First-principles data

Compound & Symmetry & System & Method & Remark & Surface energy [J/m2] \\
\hline
HfCoGe$_2$ (100) & P4/nmm & d$_{slab}$ = 11.3 Å & r²SCAN & - & 1.8 \\
C40 VSi$_2$ (11-20) & - & d$_{slab}$ = 5.3 Å & PET-MAD-S 1.6 (machine-learned potential) & - & 2.4 \\
InGa$_3$PAs$_3$ (010) & P1 & d$_{slab}$ = 8.1 Å & GGA-PBEsol & - & 0.6 \\
HfTa$_2$Nb$_2$C$_5$ (010) & C2/m & d$_{slab}$ = 9.0 Å & r²SCAN & - & 1.6 \\
K$_2$SnBr$_4$ (100) & C2/m & d$_{slab}$ = 12.4 Å & LDA & doubtful: it includes the strain energy of another functional's geometry & 0.2 \\
Ti$_6$IrCo (100) & I4/mmm & d$_{slab}$ = 6.4 Å & r²SCAN & doubtful & 2.0 \\
Co$_4$Ni (100) & C2/m & d$_{slab}$ = 10.6 Å & MS-PBEl & doubtful: it includes the strain energy of another functional's geometry & 2.6 \\
RbCuCl3 & I4/mcm & (100) surface, 7.0 Å film & PET-OMat-S (machine-learned potential) & - & 0.1 \\
CaPtZnAl$_2$ (100) & I4mm & d$_{slab}$ = 8.2 Å & GGA-PBEsol & - & 1.3 \\
LaRhGe & P63/mmc & (11-20) surface, 8.5 Å film & MACE-MPA-0 (machine-learned potential) & - & 1.0 \\
BaPt$_2$Zn$_4$ (100) & P4$_2$/mnm & d$_{slab}$ = 3.9 Å & GGA-PBEsol & - & 1.2 \\
Sc$_4$TiIr$_5$ (101) & P4/mmm & d$_{slab}$ = 12.2 Å & LDA & doubtful: it includes the strain energy of another functional's geometry & 2.7 \\
In$_5$N$_4$P (11-20) & R3m & d$_{slab}$ = 3.6 Å & PET-OMAD-S (machine-learned potential) & - & 0.9 \\
KTl$_2$Br$_3$ (010) & Immm & d$_{slab}$ = 13.1 Å & r2SCAN+SOC & doubtful: it includes the strain energy of another functional's geometry & 0.1 \\
PtPdSi$_4$ (11-20) & R-3m & d$_{slab}$ = 6.1 Å & GGA-PBEsol & - & 1.2 \\
CoCuInBi (110) & Pmc2$_1$ & d$_{slab}$ = 9.7 Å & BEEF-vdW & doubtful: it includes the strain energy of another functional's geometry & 0.8 \\